DFT results

## NaLaZr2O6 (Cmmm)
PW91 results
remark: doubtful: it includes the strain energy of another functional's geometry
ΔE$_f$: -3.28 eV per atom